Simulation summary

amorphous In-Zn-O with In:Zn = 2:1, O atom (neighbours In at 2.06 Å (which has 5 O), In at 2.08 Å (5 O), In at 2.09 Å (4 O); 2.54 Å from the defect) at an O vacancy with one H 3.3 Å away (charge -1; as H on metal; the missing O was bonded to 3 In and 1 Zn; the metals nearest to the vacant site are In at 1.8 Å, In at 1.9 Å, In at 2.0 Å, In at 3.4 Å and In at 3.5 Å) | r²SCAN (remark: not checked against measurements; a learned potential made the glass; metals trap two of the electrons, and in HSE06 such forms are almost never as stable as charge +1; without the cell's charged background, about 0.2 eV higher per unit of positive charge; with the core hole its sign may differ) | initial-state oxygen 1s core-electron binding energy minus its mean value in the film without defects: -0.79 eV | change in the atom's initial-state O 1s binding energy on introducing the defect: -0.79 eV
glassy Y2O3, reaction Y-O + NH3 → Y-NH2 + H-O of one molecule with one Y-O bond, averaged over 3 representative bonds | r²SCAN+rVV10 (remark: barely checked against measurements; a learned potential made the glass; probably about 0.2 eV too low, to judge by coupled cluster on molecules; the search is unsure in glasses with a metal; many such bonds gave no path; at some sites the attacked bond doesn't fully break; at some sites it includes a lasting rearrangement of the glass) | E(TS) − E(free molecule) − E(empty glass): 1.63 eV
β-Si3N4(0001) with 6.0 OH and 6.0 NH per nm², band of the rock of CH3 bonded to Si (the highest in wavenumber of 3 such; 3 modes per cell) at the reacting site after the step O-H* + SiMe3(NMe2) → O-SiMe3* + HNMe2, 1.5 nm² cell | r²SCAN+rVV10 (remark: such values missed their lab check in r2SCAN+rVV10; the product may have lower forms) | intensity-weighted mean harmonic frequency: 861 cm-1 | harmonic band position after H → D exchange: 751 cm-1
Hf silicate Si-O scission by F⁻(aq) (cluster model SiF3-OHf(OH)3), 3 extra explicit H2O, [etchant] = 1 M, associative pathway | ωB97M-V/C-PCM//B3LYP-D4 (remark: this method missed its lab check; the change with temperature is unreliable; the metal has fewer neighbors than in many solids, so may react far more easily than its film; the metal may hold too few waters; forms with a further bridge, which can be much lower, were left out) | log₁₀(k_TST/s⁻¹) per bond (80 °C, [etchant] = 1 M): 6.1
OH-terminated m-ZrO2(-111) (4.5 bridging OH nm⁻²), Cl atom (bonded to Zr of the surface) of intact adsorbed Si2Cl6, θ = 0.75 nm⁻² | PBEsol ΔSCF on r²SCAN+rVV10 geometries (remark: not checked against measurements; partly dissociated, with a bond stretched by over 18%; a bond of the surface opens) | EB(Cl 2p3/2) − EB(Cl 2p3/2, Cl bonded to Si in Si2Cl6 gas): -3.25 eV
tetragonal molybdenum disilicide (MoSi2) (I4/mmm, no. 139), cleavage along a (001) plane doped with Al at Mo sites, C11b structure with 2.44 Al atoms per nm² (equivalently 1 per 4 2D primitive cells), neutral cell, separation between planes 1.33 Å apart, both cleavage faces terminated by Si | r²SCAN | unrelaxed separation energy at an opening displacement of 0.25 Å: 0.367 J m⁻² | unrelaxed separation energy at an opening displacement of 0.45 Å: 0.947 J m⁻² | unrelaxed separation energy at an opening displacement of 0.54 Å: 1.232 J m⁻² | unrelaxed separation energy at an opening displacement of 0.65 Å: 1.580 J m⁻² | unrelaxed separation energy at an opening displacement of 0.9 Å: 2.321 J m⁻² | unrelaxed separation energy at an opening displacement of 1.4 Å: 3.382 J m⁻²
hexagonal hafnium (Hf) (P63/mmc, no. 194), Sb dissolved | PBEsol on r²SCAN geometries (remark: the same calculation in r2SCAN missed its lab check on differences between solutes) | equilibrium vacancy-mechanism diffusion activation energy Q, measured from its lowest-energy site: 3.07 eV
Mo3Al (Pm-3n), Zr on Mo's site | r²SCAN | Bader charge on Zr: 1.10 e | atomic magnetic moment of zirconium: 0 Bohr magnetons | V_rel: 6.1 Å^3 | nearest Zr–Mo separation: 2.53 Å | nearest Zr–Al separation: 2.80 Å